First-principles data

According to PBEsol, corundum-type V₂O₃ (under biaxial strain of +0.5% in the (11-20) plane) (remark: doubtful) has an optical reflectance for 589 nm light of 51.44 %, a 589 nm refractive index of 2.223, an extinction coefficient k at 589 nm of 2.815, a 193 nm refractive index of 2.374 and an extinction coefficient k at 193 nm of 1.122.

At the r²SCAN+rVV10 level, MnP-type MoAs (Pnma) shows an optical reflectance for 589 nm light of 46.45 %, a 589 nm refractive index of 3.261, an extinction coefficient k at 589 nm of 2.490, a 193 nm refractive index of 2.105 and an extinction coefficient k at 193 nm of 2.717.